Simulation summary

Sn2NbTe6 (C2/m)
functional: GGA-PBEsol
calculated E_gap: 0.00 eV

Ca3Ga2O6 (I4/mmm)
functional: HSE
calculated E_gap: 3.25 eV

AlGa4BAs6 (P3m1)
functional: GGA-PBEsol
lowest optical-branch frequency at the BZ center (negative for an imaginary mode): 38.27 cm⁻¹

scheelite-type ReRbO4, +2% biaxial strain in the (100) plane
functional: GGA-PBEsol
strain-induced change in total energy: 1.244 meV atom⁻¹
average in-plane stress (tensile positive): 0.527 GPa

ordered LaTa0.5Nb0.5N2O (Pm)
functional: GGA-PBEsol
static dielectric constant: 169.3

CrBiBr6 (C2)
functional: r2SCAN+rVV10
net spin moment: 0.38 μ_B/atom

NiW2TiSi4 (Pm)
functional: GGA-PBEsol
lowest optical-branch frequency at the BZ center (negative for an imaginary mode): 87.17 cm⁻¹

Co13Mn3 (Cmm2)
functional: MACE-MPA-0 (machine-learned potential)
volume: 10.9 Å3/atom